Computed values

Calculations on a Bi substitutional on Sc (BiSc) in Sc<sub>2</sub>Zr<sub>3</sub>N<sub>4</sub> (P-3m1, #164) (1 in 8) with GGA-PBEsol yield an energy of substitution of 7.49 eV. Calculations on Ti<sub>3</sub>Fe<sub>2</sub>Ru<sub>4</sub>Si<sub>3</sub> (Imm2, #44) with vdW-DF2 yield a volume of 13.6 A^3/atom. Calculations on an Al substitutional on Si (AlSi) in CaRh<sub>2</sub>Si<sub>2</sub> (I4/mmm, #139) (1 in 10) with PET-MAD-S 1.6 (machine-learned potential) yield an energy of substitution of 0.43 eV. Calculations on a Cd substitutional on Al (CdAl) in tau-MnAl (1 in 16) with r²SCAN yield an electronic density of states near the Fermi level (within about 0.4 eV) of 0.547 states/eV per atom, a spin polarization near E<sub>F</sub> of -37.56 % and a maximum local spin moment of 3.064 Bohr magnetons. With r2SCAN+rVV10, we obtain for a H substitutional on O (HO) (site 1 of 3) in Sr<sub>3</sub>Fe<sub>2</sub>O<sub>7</sub> (I4/mmm, #139) (1 in 28) (remark: doubtful: it includes the strain energy of another functional's geometry) an energy of substitution of 2.08 eV. With GGA-PBEsol, we obtain for CdGeTeO6 (P312) a volume of 12.0 A^3/atom. With PET-OMat-S+D3(BJ) (machine-learned potential), we obtain for Ba<sub>2</sub>PbBr<sub>3</sub>I<sub>3</sub> (P-62m, #189) a G<sub>VRH</sub> of 14.95 GPa, an aggregate Young's modulus Y (VRH) of 38.63 GPa, a C<sub>11</sub> of 50.39 GPa, a C<sub>12</sub> of 21.90 GPa, a C<sub>13</sub> of 23.05 GPa and a C<sub>33</sub> of 42.04 GPa. With PET-OMat-S (machine-learned potential), we obtain for a neutral vacant Al site (VAl) (next to 2 As and 2 P) in Al<sub>2</sub>PAs (C2, #5) (36-atom cell, from the pure elements) (remark: doubtful: the cell, or its vacuum, may be too small for this result) an energy of formation of 3.62 eV.